We ran GGA-PBEsol on Zr2InAl (I-4m2) and found that its ΔH_f is -0.4 eV/atom. We ran HSE06 on ReRh2 (Cmcm, #63) (under biaxial strain of -1% in the (010) plane) and found that its DOS within ~0.2 eV of E_F is 0.438 states/eV per atom, its strain energy per atom is 6.285 meV per atom and its average in-plane stress (σ_xx + σ_yy)/2 (tensile > 0) is -7.543 GPa. When TaMnRh2 (P4/mmm, #123) is calculated with GGA-PBEsol, the single-crystal elastic constant C12 is 158.2 GPa, the single-crystal elastic constant C13 is 202.8 GPa, the single-crystal elastic constant C33 is 420.9 GPa, the single-crystal elastic constant C44 is 156.5 GPa, the largest local spin magnetic moment μ_spin is 2.351 Bohr magnetons and the Poisson's ratio (Voigt–Reuss–Hill average) is 0.283. We ran HSE06 on InGa3As4 (I-42m, #121) and found that its theoretical band gap is 0.9 eV. In the lab, In0.25Ga0.75As (alloy, F-43m) shows a band gap of 1.18 eV (film, strained on GaAs, optical measurement).